Calculated properties

[HSE06] In3Gd2Yb (space group P-3m1, No. 164): magnetic moment per atom = 2.45 μB per atom
[r²SCAN+D3(BJ)-ATM+SOC] AlInScY (space group F-43m, No. 216), Al_Y× defect, supercell size: 32 atoms: N(E) within ~0.4 eV of EF = 0.547 states/eV per atom
[PBEsol] Ir2HfSc, (100)-oriented slab, slab thickness ca. 9 Å, Miller indices {110} referred to the underlying cubic lattice: cell parameter a = 4.389 Å, b-axis lattice constant = 6.914 Å, average nearest-neighbour interatomic distance = 2.723 Å, thickness d from the bottommost to the topmost atom = 7.054 Å
[LDA] ZrTiAu2In4 (space group Cmmm) (remark: doubtful: it includes the strain energy of another functional's geometry): excess enthalpy over a mechanical mixture of P4/mmm TiAuIn2 and P4/mmm ZrAuIn2 = 5.692 meV atom⁻¹
[HSE06] In3GaAl2N6 (space group C2), (100) surface, 5.0 Å film: calculated VBM–CBM gap = 1.72 eV
[r²SCAN+D3(BJ)] Sn2Cd3MgO6 (space group Pm, No. 6): calculated maximum gap around the Fermi energy = 0.976 eV, calculated HOMO-LUMO energy gap ΔEHL = 0.976 eV
[r2SCAN] MoO2Cl2, F_O defect (site 2 of 2) in a sheet, on 1 of 8 sublattice sites: CBM depth below vacuum = 6.11 eV
[r²SCAN0] Li2CoSnS4 (space group Pc), neutral Sn-on-Li antisite (site 1 of 2), 32-atom cell: calculated maximum gap around the Fermi energy = 2.198 eV, calculated HOMO-LUMO energy gap ΔEHL = 2.198 eV, total spin magnetic moment of the cell = 11 μB, largest local spin magnetic moment μ_spin = 2.643 μB [observed: undoped Li2CoSnS4 (monoclinic, Pc): band gap = 2.42 eV]
[LDA] Mo2Y5S12 (space group C2/m, No. 12) (remark: doubtful: it includes the strain energy of another functional's geometry): E_form = -1.77 eV per atom
[HSE12s] FeLa3C3(0 0 1) surface (space group Cmcm, No. 63), d_slab = 8.2 Å (remark: doubtful: it includes the strain energy of another functional's geometry): surface energy γ = 0.92 J m-2
[AM05] SnCu2Au2 (space group P4/mbm, No. 127), V_Cu× defect, supercell size: 30 atoms, reference: pure elements (remark: doubtful: it includes the strain energy of another functional's geometry): defect formation enthalpy ΔHf = 0.44 eV
[r2SCAN] Cu6AgCo (space group P4/mmm, No. 123), V_Co× defect, supercell size: 32 atoms: mean outward displacement of first-shell atoms from the defect site = -0.031 Å, maximum host-atom displacement = 0.033 Å
[LDA] Al6PAs5(0 1 0) surface (space group Cm, No. 8), d_slab = 18.0 Å (remark: doubtful: it includes the strain energy of another functional's geometry): surface energy γ = 0.91 J m-2
[r²SCAN+SOC] WNb3HfC5 (space group R3m, No. 160): N(E) within ~0.4 eV of EF = 0.314 states/eV per atom
[LDA] Zr4GeC2As (space group P-6m2), (11-20) surface, 5.0 Å film: N(E) within ~0.2 eV of EF = 0.495 states/eV per atom
[r²SCAN+rVV10] CoGe(1 0 0) surface (space group Pnma, No. 62), d_slab = 13.4 Å: work function φ = 4.89 eV
[N12-SX] In3Te4 (space group R-3m, No. 166), Bi_In defect (site 1 of 2), on 1 of 12 sublattice sites: N(E) within ~0.4 eV of EF = 0.233 states/eV per atom
[WC] Ni2TaTe3, 2D form: N(E) within ~0.4 eV of EF = 0.588 states/eV per atom
[r2SCAN] GaCd5Be2Se8 (space group I222, No. 23), well-separated dopants (remark: doubtful: the cell, or its vacuum, may be too small for this result): pair interaction energy (negative = attractive) = -0.406 eV
[SCAN+rVV10] AgLaCs2I6(10-10) surface (space group P-3m1, No. 164), d_slab = 7.2 Å: CBM depth below vacuum = 2.24 eV
[PET-OMat-S (machine-learned potential)] CoRu5 (space group R32, No. 155): volume = 13.2 Å^3/atom
[HSE06] Ga5Mn (space group I4/mcm, No. 140), Ge_Ga defect (9-fold site), on 1 of 20 sublattice sites (remark: doubtful): total spin magnetic moment of the cell = 11.51 μB
[r²SCAN+rVV10] CoMnTe2 (space group P-4m2, No. 115), 2D form, 3-layer slab (remark: doubtful): work function φ = 4.87 eV
[r²SCAN+D3(BJ)] Chevrel phase Mo6CaS8, P_S defect (next to 1 Ca and 3 Mo), on 1 of 16 sublattice sites: substitution energy E_sub = 2.05 eV